First-principles data

## HgS in P63/mmc
vdW-DF-cx results
density of states within about 0.2 eV of the Fermi level: 0.218 states/eV per atom
mean Fermi velocity: 3.897 10⁵ m/s
energy relative to the P3221 structure: 129.2 meV/atom

## FeMnPt3Ni in P4mm, at 2 GPa
r²SCAN results
remark: not the ground state
density of states within about 0.2 eV of the Fermi level: 0.861 states/eV per atom
spin polarisation near the Fermi level: -62.94 %
largest spin moment on one atom: 3.996 μB

## intermetallic Y2TiAg6 in P6/mmm
HSE results
density of states within about 0.2 eV of the Fermi level: 0.715 states/eV per atom

## MoCr4Ga in F-43m
GGA-PBEsol results
density of states within about 0.2 eV of the Fermi level: 0.660 states/eV per atom
shear modulus (Hill average): 101.7 GPa
Young's modulus (Hill average): 267.7 GPa
elastic constant C11: 365.8 GPa
elastic constant C12: 181.6 GPa
elastic constant C44: 108.7 GPa

## TiTe (titanium(II) telluride) in P-6m2
HSE results
density of states within about 0.2 eV of the Fermi level: 0.185 states/eV per atom
mean Fermi velocity: 2.563 10⁵ m/s

## intermetallic ScRu2Co in P4/mmm
r²SCAN results
density of states within about 0.2 eV of the Fermi level: 0.914 states/eV per atom
mean Fermi velocity: 4.241 10⁵ m/s
spin polarisation near the Fermi level: -13.59 %
largest spin moment on one atom: 1.718 μB

## TiNi5Cu2 in I4/mmm, -1.6% biaxial strain in the (001) plane
GAM results
remark: doubtful: the average over energy may be far from the value at the Fermi level itself, and can even change the other way
density of states within about 0.2 eV of the Fermi level: 0.719 states/eV per atom

## Ti3N2 (titanium nitride) in R-3c, fixed Zr3N2 cell
LDA results
density of states within about 0.2 eV of the Fermi level: 0.647 states/eV per atom

## intermetallic MgZr2Mo in P4/mmm
GGA-PBEsol results
density of states within about 0.2 eV of the Fermi level: 0.935 states/eV per atom
mean Fermi velocity: 3.318 10⁵ m/s

## intermetallic Hf6RuRh in I4/mmm
BLYP results
density of states within about 0.2 eV of the Fermi level: 1.136 states/eV per atom

## Rh4AgCu in Amm2
GGA-PBEsol results
density of states within about 0.2 eV of the Fermi level: 1.696 states/eV per atom
shear modulus (Hill average): 71.07 GPa
Young's modulus (Hill average): 193.2 GPa
Poisson's ratio (Hill average): 0.359
longitudinal speed of sound in a polycrystal: 5.255 km/s
transverse speed of sound in a polycrystal: 2.461 km/s

## Fe3B2 (iron boride) in P4/mbm
TASK results
density of states within about 0.2 eV of the Fermi level: 0.365 states/eV per atom
spin polarisation near the Fermi level: -36.33 %
largest spin moment on one atom: 2.678 μB

## SnHfMoSe6 in P3m1
optPBE-vdW results
density of states within about 0.2 eV of the Fermi level: 0.238 states/eV per atom

## intermetallic ZrTa2Al4 in I4/mmm
r²SCAN results
density of states within about 0.2 eV of the Fermi level: 0.295 states/eV per atom

## intermetallic Fe2Cu4InGa in P4/mmm, fixed Fe2Rh4InGa cell
GGA-PBEsol results
density of states within about 0.2 eV of the Fermi level: 0.978 states/eV per atom
spin polarisation near the Fermi level: -70.90 %
largest spin moment on one atom: 2.791 μB
magnetocrystalline anisotropy (positive for an easy axis): 0.011 meV/atom
magnetocrystalline anisotropy per volume (positive for an easy axis): 0.132 MJ/m³
orbital moment of the most magnetic element: 0.107 μB

## NiSe2 (nickel diselenide) in C2/m, biaxially strained by +1.2% in the (001) plane
HSE12 results
density of states within about 0.2 eV of the Fermi level: 0.371 states/eV per atom

## intermetallic MnFe2Ni in P4/mmm, biaxially strained by -1.6% in the (001) plane
r²SCAN results
density of states within about 0.2 eV of the Fermi level: 0.596 states/eV per atom
mean Fermi velocity: 3.692 10⁵ m/s
spin polarisation near the Fermi level: -48.47 %
largest spin moment on one atom: 3.493 μB

## Sc4Po3Te in Pm-3m
HISS results
density of states within about 0.2 eV of the Fermi level: 0.797 states/eV per atom
shear modulus (Hill average): 19.23 GPa
Young's modulus (Hill average): 52.47 GPa
elastic constant C11: 153.8 GPa
elastic constant C12: 19.78 GPa
elastic constant C44: 5.34 GPa

## intermetallic V6NiPd in Pm-3
GGA-PBEsol results
density of states within about 0.2 eV of the Fermi level: 1.510 states/eV per atom

## intermetallic CoRhAl in F-43m, fixed CoCuAl cell
r²SCAN results
density of states within about 0.2 eV of the Fermi level: 0.731 states/eV per atom
mean Fermi velocity: 3.540 10⁵ m/s
spin polarisation near the Fermi level: -57.59 %
largest spin moment on one atom: 1.932 μB

## Ta4ZnSnC2 (tantalum zinc tin carbide) in P-6m2
SCAN results
density of states within about 0.2 eV of the Fermi level: 0.513 states/eV per atom

## SnTe (tin monotelluride) in I4/mmm
r²SCAN+rVV10 results
density of states within about 0.2 eV of the Fermi level: 0.203 states/eV per atom
mean Fermi velocity: 6.140 10⁵ m/s

## LaFeSi3 (lanthanum iron silicide) in I4mm, uniaxially strained by -1.5% along [110]
SCAN results
density of states within about 0.2 eV of the Fermi level: 0.432 states/eV per atom

## La2Hg6SiGe in Amm2, on the lattice of La2Zn6SiGe
r²SCAN+SOC results
density of states within about 0.2 eV of the Fermi level: 0.220 states/eV per atom